DFT results

formula; case; functional; remark; result
CH3C adsorbed on Al-terminated NiAl(100); -; rev-vdW-DF2; some starts fell apart, so it may be short-lived; "minimum bond length from adsorbed-species carbon to surface aluminum 2.16 Å; C-C bond length of the adsorbed species 1.54 Å; d_C–H of the adsorbed species 1.10 Å"
carbon atom adsorbed on Al/Co-terminated CoAl (110) with Al precoverage of 14.3 per nm²; lateral cell area: 0.91 nm²; rev-vdW-DF2; the surface itself rearranges; minimum bond length from adsorbed-species carbon to surface aluminum 1.89 Å